{"compound": "RbCd3As3", "space_group": "Pm-3n", "method": "r2SCAN+rVV10", "E_form [eV/atom]": -0.19}
{"compound": "ThOs", "space_group": "Cmcm", "method": "PBE", "E_form [eV/atom]": -0.26}
{"compound": "Cs2MgSe2", "space_group": "Ibam", "method": "HSEsol", "E_form [eV/atom]": -1.41}
{"compound": "BaCdS2", "space_group": "R-3m", "method": "r2SCAN", "E_form [eV/atom]": -1.50}
{"compound": "Li2CuAuO4", "space_group": "Fmmm", "method": "r2SCAN", "E_form [eV/atom]": -1.05}
{"compound": "tetragonal potassium manganese fluoride", "space_group": "I4/mcm", "method": "r2SCAN+rVV10", "E_form [eV/atom]": -3.03}
{"compound": "NaCu2O2", "space_group": "Pnma", "method": "r2SCAN", "E_form [eV/atom]": -1.00}
{"compound": "Fe3Ir3Ga2", "space_group": "P4/nmm", "method": "r2SCAN", "E_form [eV/atom]": -0.32}
{"compound": "FeCoRhGa", "space_group": "F-43m", "method": "r2SCAN", "E_form [eV/atom]": -0.41}
{"compound": "Fe2RuP", "space_group": "I-4", "method": "r2SCAN", "E_form [eV/atom]": -0.29}
{"compound": "CrSO4", "space_group": "C2/c", "method": "r2SCAN+U", "E_form [eV/atom]": -1.72}
{"compound": "Ca2ZnP2", "space_group": "Cmc2_1", "method": "r2SCAN", "E_form [eV/atom]": -1.16}